Calculated properties

DFT-HSE06 predicts that N on O's site next to interstitial Cu in alpha-Al2O3 (R-3c) (charge +2, spin 1, about C1 symmetry, nucleus: O with 4 Al at 1.90 to 2.08 Å and 1 Cu at 2.01 Å, 2.01 Å from the atom with the most spin) has a ¹⁷O Fermi contact term of -7.97 MHz, a ¹⁷O anisotropic hfi parameter (A∥ − a)/2 of -4.87 MHz, a ¹⁷O NQCC of 2.10 MHz, an EFG asymmetry parameter η of 0.34, a Voronoi atomic spin population ρ of 0.044 electrons and an atomic s spin population ρ_s (PAW sphere) of 0.002 electrons.